At the optB88-vdW level, a sheet of WS2 (two layers, turned 180°, S over W) shows an electron affinity of 4.1 eV.